- orthorhombic VNiRhIr (space group Pmmm, #47): DFT (r2SCAN) number of 5d electrons per iridium atom in filled states 8.0, Ir 5d-band center vs. E_F (occupied states) -3.66 eV
- triclinic C17H16BrClN2Pt (space group P-1, #2): r²SCAN+rVV10 number of 2p electrons per carbon atom in filled states 2.8, C 2p-band center vs. VBM (occupied states) -5.16 eV, number of 4p electrons per bromine atom in filled states 5.0, Br 4p-band center vs. VBM (occupied states) -2.80 eV, number of 3p electrons per chlorine atom in filled states 5.6, Cl 3p-band center vs. VBM (occupied states) -1.77 eV
- tetragonal PdCrTaO6 (space group P42nm, #102): r²SCAN+U number of 2p electrons per oxygen atom in filled states 4.9, O 2p-band center vs. VBM (occupied states) -3.63 eV
- monoclinic La2ONBr (space group C2/m, #12): DFT (r2SCAN) number of 2p electrons per nitrogen atom in filled states 3.8, N 2p-band center vs. VBM (occupied states) -0.77 eV, number of 4p electrons per bromine atom in filled states 5.4, Br 4p-band center vs. VBM (occupied states) -3.54 eV
- rhombohedral Li2AgLaBr6 (space group R3, #146): r²SCAN+rVV10 number of 4d electrons per silver atom in filled states 9.9, Ag 4d-band center vs. VBM (occupied states) -1.71 eV, number of 5d electrons per lanthanum atom in filled states 1.6, number of 4f electrons per lanthanum atom in filled states 0.2, La 4f-band center vs. VBM (occupied states) -1.40 eV, number of 4p electrons per bromine atom in filled states 5.5
- tetragonal LaMg2PtSn (space group I4mm, #107): DFT (r2SCAN) number of 5s electrons per tin atom in filled states 1.5, Sn 5s-band center vs. E_F (occupied states) -7.34 eV, number of 5p electrons per tin atom in filled states 3.6, Sn 5p-band center vs. E_F (occupied states) -1.99 eV
- rhombohedral Zr6RhIn (space group R-3, #148): DFT (r2SCAN) number of 5p electrons per indium atom in filled states 2.5, In 5p-band center vs. E_F (occupied states) -2.29 eV
- tetragonal ZnNi2O4 (space group I41/a, #88): r²SCAN+U number of 3d electrons per zinc atom in filled states 9.9, Zn 3d-band center vs. VBM (occupied states) -5.37 eV, number of 3d electrons per nickel atom in filled states 8.0, Ni 3d-band center vs. VBM (occupied states) -3.77 eV, number of 2p electrons per oxygen atom in filled states 5.1, O 2p-band center vs. VBM (occupied states) -3.96 eV
- hexagonal Sc4GaGeN2 (space group P-6m2, #187): DFT (r2SCAN) number of 4s electrons per germanium atom in filled states 1.5, Ge 4s-band center vs. E_F (occupied states) -8.42 eV, number of 4p electrons per germanium atom in filled states 3.0, Ge 4p-band center vs. E_F (occupied states) -2.57 eV, number of 2p electrons per nitrogen atom in filled states 4.2, N 2p-band center vs. E_F (occupied states) -4.14 eV
- Ni6AlB3 (space group Cmc21): DFT (r2SCAN) number of 3d electrons per nickel atom in filled states 8.8, Ni 3d-band center vs. E_F (occupied states) -2.49 eV, number of 3p electrons per aluminum atom in filled states 2.2, Al 3p-band center vs. E_F (occupied states) -5.09 eV, number of 2p electrons per boron atom in filled states 2.8, B 2p-band center vs. E_F (occupied states) -4.79 eV
- orthorhombic VPd5Au2 (space group Pbam, #55): DFT (r2SCAN) number of 3d electrons per vanadium atom in filled states 3.6, V 3d-band center vs. E_F (occupied states) -1.80 eV, number of 4d electrons per palladium atom in filled states 9.4, Pd 4d-band center vs. E_F (occupied states) -2.53 eV, number of 5d electrons per gold atom in filled states 9.7, Au 5d-band center vs. E_F (occupied states) -4.50 eV
- orthorhombic Ce3ON2 (space group Immm, #71): DFT (r2SCAN) number of 5d electrons per cerium atom in filled states 1.6, Ce 5d-band center vs. E_F (occupied states) -2.92 eV, number of 4f electrons per cerium atom in filled states 1.1, Ce 4f-band center vs. E_F (occupied states) -0.80 eV, number of 2p electrons per oxygen atom in filled states 4.7, O 2p-band center vs. E_F (occupied states) -5.20 eV
- monoclinic ordered Hf0.5Ti0.5S2 (space group P2/m, #10): r²SCAN+rVV10 number of 5d electrons per hafnium atom in filled states 2.7, number of 3d electrons per titanium atom in filled states 2.6, number of 3p electrons per sulfur atom in filled states 4.6, S 3p-band center vs. VBM (occupied states) -2.71 eV
- monoclinic HgNiGe2O6 (space group C2/c, #15): r²SCAN+U number of 4p electrons per germanium atom in filled states 1.0, Ge 4p-band center vs. VBM (occupied states) -4.63 eV, number of 2p electrons per oxygen atom in filled states 5.1, O 2p-band center vs. VBM (occupied states) -2.96 eV
- orthorhombic Sr5Al2Bi6 (space group Pbam, #55): r²SCAN+rVV10 number of 3p electrons per aluminum atom in filled states 2.0, number of 6s electrons per bismuth atom in filled states 1.7, Bi 6s-band center vs. VBM (occupied states) -10.69 eV, number of 6p electrons per bismuth atom in filled states 4.3, Bi 6p-band center vs. VBM (occupied states) -2.01 eV
- orthorhombic CoNi2Pt6 (space group Fmmm, #69): DFT (r2SCAN) number of 3d electrons per cobalt atom in filled states 7.5, Co 3d-band center vs. E_F (occupied states) -2.93 eV, number of 3d electrons per nickel atom in filled states 8.7, Ni 3d-band center vs. E_F (occupied states) -2.24 eV, number of 5d electrons per platinum atom in filled states 9.0, Pt 5d-band center vs. E_F (occupied states) -3.50 eV